Simulation summary

rVV10 gives a neutral Re monovacancy (VRe) in ZrReSe4 in P-1, #2 (vs. pure elements, 36 atoms/cell) a defect formation enthalpy ΔHf of 2.2 eV.
DFT (PBEsol) predicts that a neutral Si antisite on the Al site (SiAl) in Sc3MnAl3Si2 in P31m, #157 (vs. pure elements, 27 atoms/cell) (remark: not the ground state) has a defect formation enthalpy ΔHf of -0.3 eV.
PET-OMat-S (machine-learned potential) predicts that a neutral native La interstitial (La(i)) in La2Ni4InGa3 in P-4m2, #115 (vs. pure elements, 30 atoms/cell) has a defect formation enthalpy ΔHf of 2.4 eV.
TM predicts that a neutral Sr monovacancy (VSr) (site 2 of 2) in Sr3Al2MoO9 in P-3m1, #164 (vs. pure elements, 45 atoms/cell) (remark: doubtful: it includes the strain energy of another functional's geometry) has a defect formation enthalpy ΔHf of 8.3 eV.